Task: estimate the derived from the filling of voids (a learned potential's choice of filling) result for MnAsO4 [C2/c] (element: Mg).
Answer: Mg intercalation capacity 130 mAh/g